| crystal | system | theory | remark | result |
|---|---|---|---|---|
| near-interfacial H_i defect in an a-Al2O3/a-InGaZnO4 stack | distance to interface 2 = 5.2 Å, in a-Al2O3, CN(O) = 1 at q = +1, CN(Al) = 3 at q = -1 | HISS | one site in one model; one charge is only metastable; the same calculation in HSE06 missed its lab check | +1/0 CTL referenced to the VBM of amorphous InGaZnO4 6.31 eV |
| an O vacancy with added NH near the interface of amorphous SiO2 on amorphous InGaZnO4 (model 2) | 0.5 Å into the amorphous InGaZnO4 from interface 1 | HISS | one site in one model; the same calculation in HSE06 missed its lab check | +1/0 CTL referenced to the VBM of amorphous InGaZnO4 1.81 eV |
| near-interfacial V_O in an amorphous HfO2/InGaZnO4 bilayer, both layers amorphous | 2.4 Å into the a-InGaZnO4 from interface 1 | HISS | one site in one model; one charge is only metastable; the glass itself may hold the carrier; includes a wider rearrangement of the stack; a lower structure may be missing; the same calculation in HSE06 missed its lab check | +2/0 CTL referenced to the VBM of amorphous InGaZnO4 3.78 eV |